When the reaction Si-O + HF → Si-F + H-O of one molecule with one Si-O bond in Si22C22O33H66 supercell representing low-k OSG (SiCOH) with one terminal methyl per Si (attack at the Si of one SiO3C1 unit, 1.63 Å bond taken as typical, leaving O shared by 2 Si with a bridging angle of 133°) is calculated with r2SCAN+rVV10 (remark: this method missed its lab check on reaction energies; the glass is a bond-switching model), the Gibbs free energy of reaction at 25 °C with each gas at 1 bar is 0.10 eV, the Gibbs free energy of reaction at 400 °C with each gas at 1 bar is 0.64 eV and the Gibbs free energy of reaction at 900 °C with each gas at 1 bar is 1.33 eV.

When the gas-phase reaction Sn(OiPr)2 → Sn(OiPr) + OiPr is calculated with PBE0-D3(BJ), the d(Sn-O) to the leaving ligand in the reactant is 1.986 Å, the total Mayer-Wiberg bond order to the leaving ligand is 0.81, the relaxed force constant of the cleaved bond, before cleavage is 282 N/m, the atoms-in-molecules (AIM) charge on the leaving ligand in the reactant is -0.66 e and the bond snapping energy (electronic, unrelaxed fragments) is 355 kJ mol⁻¹.

When the loss of one H atom from adsorbed CH3C(C)O to the Ru(10-15) surface, leaving CH2C(C)O* and H* is calculated with RPBE//rev-vdW-DF2, the activation energy from the adsorbed reactant is 0.38 eV.

When the reaction O-SiMe3* + SiH(NMe2)3 → O-SiH(NMe2)2* + SiMe3(NMe2) (inhibitor's displacement; following O-H* + SiMe3(NMe2) → O-SiMe3* + HNMe2; the grafted Si is bonded to one O of the surface) on α-cristobalite SiO2(101) surface with a single-silanol density of 4.9 nm⁻² (1.63 nm² supercell) is calculated with RPBE//r2SCAN+rVV10 (remark: not checked against measurements; a higher saddle may lie on the way), the transition-state energy relative to the adsorbed state is 3.42 eV, the transition-state energy relative to the separated reactants is 3.88 eV, the backward barrier from the adsorbed products is 3.39 eV and the energetic span δE, max(Ej − Ei) with state j after state i, desorption included is 3.88 eV.

We ran B2GP-PLYP-D3(BJ)//ωB97X-D3(BJ) on the gas-phase dissociation SnMe3Ph → SnMe3 + Ph (remark: not checked against measurements) and found that its ΔE_diss(0 K) is 3.50 eV.

We ran ωB97M-V//ωB97X-D3(BJ) on the gas-phase bond fission of SiHF2Cl yielding SiHFCl + F (remark: not checked against measurements) and found that its ΔE_diss(0 K) is 6.84 eV.

We ran harmonic transition-state theory on r2SCAN+rVV10//rev-vdW-DF2 on the reaction NbCp2* → Nb(cyclo[CCHCHCHCH])(Cp)* + H* on Si-terminated NbSi2(10-12) (remark: the same calculation in rev-vdW-DF2 missed its lab check on barriers) and found that its log10 of the forward rate constant in s⁻¹ at 200 °C is 10.0, its log10 of the forward rate constant in s⁻¹ at 300 °C is 10.6, its log10 of the forward rate constant in s⁻¹ at 400 °C is 11.1 and its log₁₀(k_−1/s⁻¹), reverse step, per site with θ = 1 for each reacting adsorbate, T = 300 °C is 3.5.

We ran r2SCAN+rVV10 on the reaction Mg* + 2 Cl* + 2 NMe3(g) → Mg vacancy + MgCl2(NMe3)2(g) at a top Mg atom (originally bonded to 5 Cl) on (10-14) MgCl2 surface (1.56 nm² supercell) (remark: not checked against measurements) and found that its overall reaction energy per atom removed is 0.70 eV.

We ran rev-vdW-DF2//r2SCAN+rVV10 on the reaction O-[C6H15Si]* + HfCp(NMe2)3 → O-Hf(C5H5)(NMe2)2* + [C6H15Si]NMe2 (HfCp(NMe2)3 = (cyclopentadienyl)tris(dimethylamido)hafnium) at a full inhibitor layer of butyl(dimethylamino)dimethylsilane (bound by SiMe2(nBu)(NMe2) + H* → SiC6H15* + C2H7N; 2.5 per nm²), less one molecule per cell, on amorphous HfO2 with 6.7 OH per nm² (1.19 nm² cell) (remark: not checked against measurements; from a constrained structure, not a true saddle; one patch of a glass that a learned potential made) and found that its transition-state energy relative to the separated reactants is 2.98 eV and its ΔE‡ (from the adsorbed state) is 3.83 eV.

We ran r2SCAN + T-matrix and Boltzmann transport on an O dopant on a C site in 4H-SiC in P63mc (4H polytype, hexagonal (h) C site, neutral, O relaxed off the site, 1e20 defects/cm³, 300 K, relaxation-time approximation) (remark: this method missed its lab check; rough, as a distortion around the defect is nearly unstable) and found that its frequency up to which the spectral thermal conductivity integrates to 50% of κ_lat is 5.3 THz and its phonon mean free path Λ corresponding to a normalized cumulative thermal conductivity of 50% is 88 nm.

When AlN(10-10), with one NH2 on each top Al and one H on each top N, after adsorbing 8.6 HCl per nm² (0.93 nm² supercell) is calculated with r2SCAN+rVV10, the pre-modification mean Bader charge of surface N that becomes bonded to 1 added H is -1.55 e and the post-modification mean Bader charge of surface N bound to 1 added H is -1.41 e.

We ran r2SCAN + dilute-defect thermodynamics on an Al-site vacancy in Cu3Al in Pmmn (with lattice parameters ordered a < b) (remark: not checked against measurements) and found that its effective defect formation energy in the stoichiometric compound at low temperature is 1.54 eV.

When an isolated neutral Ne–Pb atom pair (most stable electronic state found, E = 0 for the dissociated atoms) is calculated with scalar-relativistic PBE0 (remark: not checked against measurements; lacks spin-orbit coupling, which matters here), the interatomic potential at 1.5 Å is 12.14 eV, the interatomic potential at 1.6 Å is 7.989 eV, the interatomic potential at 1.8 Å is 3.517 eV, the interatomic potential at 2 Å is 1.559 eV, the interatomic potential at 2.2 Å is 0.682 eV and the interatomic potential at 2.4 Å is 0.287 eV.

We ran r2SCAN+rVV10 on the initially clean α-Al2O3(0001) surface with 7.3 O atoms per nm² each replaced by 2 Cl (1.37 nm² supercell) (remark: a rebuilt layer, which a real surface needn't reach) and found that its energy of the slab's highest occupied electronic state, with the vacuum level at zero is -8.33 eV and its slab EC relative to the vacuum level is -4.97 eV.

We ran r2SCAN meta-GGA on S substituting for Co at the coincidence interface of B20 CoSi(001) with O-terminated α-quartz SiO2(0001) (substituting on the most compressed Co site, one solute atom per 1.54 nm², matched at 8:7 surface cells, rotated by 0°, SiO2 strained by 2.9% and 1.8%) (remark: not checked against measurements; an idealized interface, with no sites tried inside the SiO2; the partner has distorted; the host has moments that may be an artifact; the interface was relaxed in a higher electronic state; the solute relaxes over 1 Å off that site) and found that its solute segregation energy, referenced to a substitutional site in bulk CoSi (negative values favour segregation) is -4.22 eV.

We ran DD-PBE0 + transition-state theory with r2SCAN prefactors on missing oxygen atom in amorphous In-Ga oxide with an In-to-Ga atomic ratio of 1:2 (model 2 (180 atoms/cell)) (remark: a learned potential made the glass; not checked against measurements; corrected for the glass's own relaxation) and found that its lg(D / cm² s⁻¹) at 100 °C for q = +2 is -22.5, its lg(D / cm² s⁻¹) at 200 °C for q = +2 is -18.0, its lg(D / cm² s⁻¹) at 300 °C for q = +2 is -15.1 and its lg(D / cm² s⁻¹) at 400 °C for q = +2 is -13.1.